Computed values

- aqueous cleavage of the Si-B bond of Si(OH)3-BH3⁻ (a cluster model of boron-doped silicon) by F⁻, 3 additional explicit water molecules, 1 M etchant, direct pathway without an adduct, not the lowest path found: LC-ωPBE-D3(BJ)/SMD//B3LYP-D4 (remark: this method missed its lab check; continuum solvation is poor at so high a charge) Gibbs energy barrier at 25 °C (largest rise from the reactants or any minimum reached first) 153.7 kJ/mol
- 4H-SiC (P63mc), Sb on C's site, 4H polytype, hexagonal (h) C site, charge +1: PBEsol (partly with r²SCAN force constants) + T-matrix (remark: not checked against measurements; the defect's scattering is probably a little low; a charged defect's resonance can depend on the cell's size; from a small supercell, whose images affect the defect strongly) lowest resonant phonon-scattering frequency (sharp or broad, from the scattering phase shifts) 3.9 THz